V3Nb3Ge2Si (P-62m), at 5 GPa; GGA-PBEsol; DOS near EF (about ±0.2 eV) 1.007 states/eV per atom; near-EF spin polarization -20.96 %; maximum local spin moment 0.560 μ_B
tetragonal Ru4Mo3 (No. 139); r²SCAN; DOS near EF (about ±0.2 eV) 1.181 states/eV per atom
tetragonal NaAlSi (No. 129), +1% biaxial strain in the (001) plane; PBEsol+D3(BJ); DOS near EF (about ±0.2 eV) 0.143 states/eV per atom; strain energy 1.259 meV atom⁻¹; mean in-plane normal stress in the tension-positive convention 1.135 GPa
hexagonal In4SnC2Te (No. 187); GGA-PBEsol; DOS near EF (about ±0.2 eV) 0.336 states/eV per atom
trigonal Hf2WSe3Te3 (No. 156); vdW-DF3-opt1; DOS near EF (about ±0.2 eV) 0.276 states/eV per atom
hexagonal Pt2GeSi2 (No. 194), on the lattice of Pt2SnSi2; HSE03+SOC; DOS near EF (about ±0.2 eV) 0.295 states/eV per atom
orthorhombic Ta3Nb2Ni (No. 65), on the lattice of Ta3V2Ni; GGA-PBEsol; DOS near EF (about ±0.2 eV) 0.782 states/eV per atom
PdNi2Si2 (I4/mmm), at 6 GPa; HSE; DOS near EF (about ±0.2 eV) 0.417 states/eV per atom